Computed values

gallium trichloride (GaCl<sub>3</sub>) [C2/m]; rev-vdW-DF2; calculated energy gap 3.84 eV